Simulation summary

Formula	Symmetry	System	Functional	IPA optical dielectric constant	expt.
cubic barium fluoride	Fm-3m, #225	gap: HSE06, wavelength: 220, thickness: 500	r2SCAN with independent particles and HSE06's gap	2.26	electronic permittivity 2.157 (fluorite, 80 K)
C2CaLiN	Cm, #8	gap: HSE06, wavelength: 589, thickness: 500	r2SCAN with independent particles and HSE06's gap	4.61	-